Simulation summary

formula & symmetry & method & remark & RPA stabilization energy of the lowest antiferro- or ferrimagnetic order over FM [meV per magnetic atom] \\
\hline
bismuth iron oxide (BiFeO$_{3}$) & #99 & derived from the RPA on the spins' coupling (on r²SCAN+U's orbitals) & - & 133 \\
zircon-type gadolinium orthovanadate & - & derived from the RPA on the spins' coupling (on r²SCAN+U's orbitals) & too small to rank the orders & 0.5 \\
VY$_{3}$O$_{6}$ & #36 & derived from the RPA on the spins' coupling (on r²SCAN+U's orbitals) & too small to rank the orders & -0.1 \\
KFeO2 & Immm & derived from the RPA on the spins' coupling (on r²SCAN+U's orbitals) & - & 211 \\
NaCrSi2O6 & C2/c & derived from the RPA on the spins' coupling (on r²SCAN+U's orbitals) & too small to rank the orders & -0.1 \\
CrRbF$_{6}$ & #148 & derived from the RPA on the spins' coupling (on r²SCAN+U's orbitals) & too small to rank the orders & 0.0 \\
β-manganese(II) pyrovanadate & #12 & derived from the RPA on the spins' coupling (on r²SCAN+U's orbitals) & too small to rank the orders & 1 \\
AgTiF6 & P-1 & derived from the RPA on the spins' coupling (on r²SCAN+U's orbitals) & too small to rank the orders & 1.1 \\
molybdenum tris(metaphosphate) (MoP$_{3}$O$_{9}$) & #9 & derived from the RPA on the spins' coupling (on r²SCAN+U's orbitals) & too small to rank the orders & 0.8 \\
Mn3WO6 & R-3 & derived from the RPA on the spins' coupling (on r²SCAN+U's orbitals) & - & 14 \\
CaMoO3 & Pnma & derived from the RPA on the spins' coupling (on r²SCAN+U's orbitals) & - & 136 \\
FeLiGeO$_{4}$ & #146 & derived from the RPA on the spins' coupling (on r²SCAN+U's orbitals) & too small to rank the orders & 4 \\
CrOF & #31 & derived from the RPA on the spins' coupling (on r²SCAN+U's orbitals) & - & 11 \\
ZrMnSr$_{2}$O$_{6}$ & #87 & derived from the RPA on the spins' coupling (on r²SCAN+U's orbitals) & - & 13 \\
Cr$_{3}$SeI$_{4}$Cl$_{3}$ & #156 & derived from the RPA on the spins' coupling (on r²SCAN+U's orbitals) & too small to rank the orders & 0.4 \\
NiWO4 & P2/c & derived from the RPA on the spins' coupling (on r²SCAN+U's orbitals) & - & 7 \\
UFeBa$_{2}$O$_{6}$ & #225 & derived from the RPA on the spins' coupling (on r²SCAN+U's orbitals) & too small to rank the orders & -5 \\
NaCu3F7 & C2/c & derived from the RPA on the spins' coupling (on r²SCAN+U's orbitals) & - & 11 \\
NiCaGe$_{2}$O$_{6}$ & #15 & derived from the RPA on the spins' coupling (on r²SCAN+U's orbitals) & too small to rank the orders & 2 \\
InFeF$_{6}$ & #148 & derived from the RPA on the spins' coupling (on r²SCAN+U's orbitals) & too small to rank the orders & 2 \\
Mo$_{2}$MgO$_{4}$ & #227 & derived from the RPA on the spins' coupling (on r²SCAN+U's orbitals) & - & 328 \\
MnCa$_{2}$F$_{6}$ & #136 & derived from the RPA on the spins' coupling (on r²SCAN+U's orbitals) & too small to rank the orders & 0.0 \\
MnNiTb$_{2}$O$_{6}$ & #14 & derived from the RPA on the spins' coupling (on r²SCAN+U's orbitals) & - & -7.4 \\
β-chromic arsenate & - & derived from the RPA on the spins' coupling (on r²SCAN+U's orbitals) & too small to rank the orders & 0.5 \\